Within SevenNet-0 (machine-learned potential), cubic LiIrGa2 (Fm-3m) is found to have a formation enthalpy of -0.51 eV/atom.
Within DFT (PBEsol), hexagonal WReS2Te2 (P-6m2) (remark: doubtful: it includes the strain energy of another functional's geometry) is found to have a formation enthalpy of -0.31 eV/atom.
Within DFT (PBEsol), orthorhombic ordered Rb0.5K0.5AlF4 (Cmmm) is found to have a formation enthalpy of -3.38 eV/atom.
Within DFT-LDA, hexagonal ordered NaMg0.5Cd0.5 (P6_3/mmc) is found to have a formation enthalpy of 0.00 eV/atom.
tetragonal Hf2TiMoN4 (P4mm) was studied in LAK (remark: doubtful: it includes the strain energy of another functional's geometry), where its formation enthalpy equals -1.40 eV/atom.
CsCl-type PdAl was studied in PET-OMAD-S (machine-learned potential), where its formation enthalpy equals -0.89 eV/atom. As measured, PdAl (phase not stated) has a formation enthalpy of -180 kJ/mol, or -0.95 eV/atom.
ScPb2NbO6 (Pmm2) was studied in revTPSS (remark: doubtful: it includes the strain energy of another functional's geometry), where its formation enthalpy equals -2.30 eV/atom.
monoclinic ordered WGe0.5Si0.5O4 (C2/m) was studied in DFT (PBEsol) (remark: doubtful: it includes the strain energy of another functional's geometry), where its formation enthalpy equals -2.03 eV/atom.
Within DFT (PBE), tetragonal NiAgCu2 (P4mm) is found to have a formation enthalpy of 0.11 eV/atom.
Within DFT (PBEsol), tetragonal Zr4TiC2N3 (I4/mmm) is found to have a formation enthalpy of -1.54 eV/atom.
Within DFT (r2SCAN), orthorhombic V2MoN3 (Immm) (remark: doubtful: it includes the strain energy of another functional's geometry) is found to have a formation enthalpy of -0.80 eV/atom.
Within DFT (PBEsol), orthorhombic BaFe2OS2 (Pmmn) is found to have a formation enthalpy of -1.19 eV/atom.